Calculated properties

Al2 Au2 Ca1 Sr1 (P-3m1) by LDA -> calculated band gap 0.00 eV